Computed values

DFT (r2SCAN) run on nitrogen incorporated in place of oxygen in an amorphous In-Zn-O network (In-to-Zn ratio of 2 to 1), charge +1, as N bonded to an O, with O bonded to Zn at 1.99 Å, In at 2.26 Å, In at 2.27 Å, and N bonded to In at 2.13 Å, In at 2.22 Å, In at 2.29 Å (remark: a learned potential made the glass) finished: O-N bond length = 1.486 Å, highest harmonic wavenumber of the defect with the host atoms frozen = 832 cm-1, Bader charge on that O atom = -0.91 e, Bader charge on that N atom = -0.83 e
DFT (r2SCAN) run on nitrogen substituting for oxygen in amorphous InGaZnO4, charge +1, as N bonded to an O, with O bonded to Ga at 1.87 Å, and N bonded to Ga at 1.89 Å, Ga at 1.92 Å, Zn at 2.06 Å (remark: a learned potential made the glass) finished: O-N bond length = 1.542 Å, highest harmonic wavenumber of the defect with the host atoms frozen = 776 cm-1, Bader charge on that O atom = -0.86 e, Bader charge on that N atom = -0.93 e
DFT (r2SCAN) run on substitutional nitrogen impurity (N_O) in amorphous In-Ga-Zn-O of composition In:Ga:Zn = 2:1:3, charge +1, as N bonded to an O, with O bonded to Zn at 2.05 Å, In at 2.11 Å, In at 2.58 Å, and N bonded to Zn at 1.98 Å, In at 2.09 Å, In at 2.27 Å (remark: a learned potential made the glass) finished: O-N bond length = 1.575 Å, highest harmonic wavenumber of the defect with the host atoms frozen = 684 cm-1, Bader charge on that O atom = -0.92 e, Bader charge on that N atom = -0.88 e
DFT (r2SCAN) run on substitutional nitrogen impurity (N_O) in amorphous In-Ga-Zn-O of composition In:Ga:Zn = 4:1:1, charge +1, as N bonded to an O, with O bonded to In at 2.09 Å, In at 2.29 Å, and N bonded to In at 2.15 Å, In at 2.23 Å, In at 2.23 Å (remark: a learned potential made the glass) finished: O-N bond length = 1.496 Å, highest harmonic wavenumber of the defect with the host atoms frozen = 809 cm-1, Bader charge on that O atom = -0.85 e, Bader charge on that N atom = -0.89 e
DFT (r2SCAN) run on N on O's site in amorphous In-Ga-Zn oxide (In:Ga:Zn = 1:1:2), charge +1, as N bonded to an O, with O bonded to Ga at 1.86 Å, Ga at 2.19 Å, and N bonded to Ga at 1.93 Å, Zn at 1.96 Å, In at 2.24 Å (remark: a learned potential made the glass) finished: O-N bond length = 1.536 Å, highest harmonic wavenumber of the defect with the host atoms frozen = 758 cm-1, Bader charge on that O atom = -0.91 e, Bader charge on that N atom = -0.90 e
DFT (r2SCAN) run on substitutional nitrogen impurity (N_O) in amorphous In-Ga-Zn-O of composition In:Ga:Zn = 10:1:1, charge +1, as N bonded to an O, with O bonded to Ga at 1.87 Å, and N bonded to Zn at 2.01 Å, In at 2.20 Å, In at 2.26 Å (remark: a learned potential made the glass) finished: O-N bond length = 1.534 Å, highest harmonic wavenumber of the defect with the host atoms frozen = 740 cm-1, Bader charge on that O atom = -0.91 e, Bader charge on that N atom = -0.86 e
DFT (r2SCAN) run on substitutional nitrogen impurity (N_O) in amorphous In-Ga-Zn-O of composition In:Ga:Zn = 4:2:3, charge +1, as N bonded to an O, with O bonded to Ga at 2.04 Å, In at 2.21 Å, and N bonded to Ga at 1.91 Å, Zn at 1.93 Å (remark: a learned potential made the glass) finished: O-N bond length = 1.532 Å, highest harmonic wavenumber of the defect with the host atoms frozen = 753 cm-1, Bader charge on that O atom = -0.90 e, Bader charge on that N atom = -0.90 e
DFT (r2SCAN) run on N on O's site in amorphous In2O3, charge +1, as N bonded to an O, with O bonded to In at 2.07 Å, and N bonded to In at 2.11 Å, In at 2.13 Å, In at 2.20 Å (remark: a learned potential made the glass; in a larger cell the conduction band may take its electrons) finished: O-N bond length = 1.447 Å, highest harmonic wavenumber of the defect with the host atoms frozen = 861 cm-1, Bader charge on that O atom = -0.80 e, Bader charge on that N atom = -0.82 e
DFT (r2SCAN) run on substitutional nitrogen impurity (N_O) in amorphous In-Ga-Zn-O of composition In:Ga:Zn = 3:2:1, charge +1, as N bonded to an O, with O bonded to Ga at 1.87 Å, Zn at 2.03 Å, and N bonded to Ga at 1.98 Å, In at 2.19 Å, In at 2.26 Å (remark: a learned potential made the glass) finished: O-N bond length = 1.544 Å, highest harmonic wavenumber of the defect with the host atoms frozen = 750 cm-1, Bader charge on that O atom = -0.94 e, Bader charge on that N atom = -0.86 e
DFT (r2SCAN) run on substitutional nitrogen impurity (N_O) in amorphous In-Ga-Zn-O of composition In:Ga:Zn = 5:1:3, charge +1, as N bonded to an O, with O bonded to Zn at 2.04 Å, In at 2.09 Å, Zn at 2.42 Å, and N bonded to Zn at 1.90 Å, In at 2.09 Å, In at 2.21 Å (remark: a learned potential made the glass) finished: O-N bond length = 1.515 Å, highest harmonic wavenumber of the defect with the host atoms frozen = 800 cm-1, Bader charge on that O atom = -0.88 e, Bader charge on that N atom = -0.88 e
DFT (r2SCAN) run on N on O's site in amorphous In-Ga-Zn oxide (In:Ga:Zn = 2:2:1), charge +1, as N bonded to an O, with O bonded to Ga at 1.95 Å, Zn at 2.06 Å, In at 2.29 Å, and N bonded to Ga at 1.91 Å, Ga at 2.22 Å, In at 2.25 Å (remark: a learned potential made the glass) finished: O-N bond length = 1.583 Å, highest harmonic wavenumber of the defect with the host atoms frozen = 719 cm-1, Bader charge on that O atom = -0.94 e, Bader charge on that N atom = -0.94 e
DFT (r2SCAN) run on substitutional nitrogen impurity (N_O) in amorphous In-Ga-Zn-O of composition In:Ga:Zn = 1:3:2, charge +1, as N bonded to an O, with O bonded to Zn at 1.99 Å, Ga at 2.04 Å, and N bonded to Ga at 1.88 Å, Zn at 1.96 Å, Zn at 1.97 Å (remark: a learned potential made the glass) finished: O-N bond length = 1.496 Å, highest harmonic wavenumber of the defect with the host atoms frozen = 856 cm-1, Bader charge on that O atom = -0.90 e, Bader charge on that N atom = -0.91 e
DFT (r2SCAN) run on N on O's site in amorphous In-Ga oxide (In:Ga = 2:1), charge +1, as N bonded to an O, with O bonded to In at 2.20 Å, In at 2.28 Å, In at 2.32 Å, and N bonded to Ga at 1.94 Å, In at 2.12 Å, In at 2.16 Å (remark: a learned potential made the glass) finished: O-N bond length = 1.536 Å, highest harmonic wavenumber of the defect with the host atoms frozen = 794 cm-1, Bader charge on that O atom = -0.90 e, Bader charge on that N atom = -0.90 e
DFT (r2SCAN) run on substitutional nitrogen impurity (N_O) in amorphous In-Ga-Zn-O of composition In:Ga:Zn = 2:3:1, charge +1, as N bonded to an O, with O bonded to Ga at 2.01 Å, In at 2.12 Å, In at 2.37 Å, and N bonded to Ga at 1.95 Å, Zn at 1.98 Å, In at 2.18 Å (remark: a learned potential made the glass) finished: O-N bond length = 1.574 Å, highest harmonic wavenumber of the defect with the host atoms frozen = 731 cm-1, Bader charge on that O atom = -0.95 e, Bader charge on that N atom = -0.91 e
DFT (r2SCAN) run on nitrogen incorporated in place of oxygen in an amorphous In-Zn-O network (In-to-Zn ratio of 1 to 5), charge +1, as N bonded to an O, with O bonded to In at 2.02 Å, Zn at 2.04 Å, and N bonded to Zn at 1.96 Å, Zn at 1.97 Å, In at 2.19 Å (remark: a learned potential made the glass) finished: O-N bond length = 1.527 Å, highest harmonic wavenumber of the defect with the host atoms frozen = 783 cm-1, Bader charge on that O atom = -0.87 e, Bader charge on that N atom = -0.88 e
DFT (r2SCAN) run on substitutional nitrogen impurity (N_O) in amorphous In-Ga-Zn-O of composition In:Ga:Zn = 1:1:4, charge +1, as N bonded to an O, with O bonded to Ga at 1.90 Å, Zn at 2.00 Å, and N bonded to Ga at 1.95 Å, Zn at 1.98 Å, In at 2.22 Å (remark: a learned potential made the glass) finished: O-N bond length = 1.539 Å, highest harmonic wavenumber of the defect with the host atoms frozen = 728 cm-1, Bader charge on that O atom = -0.93 e, Bader charge on that N atom = -0.89 e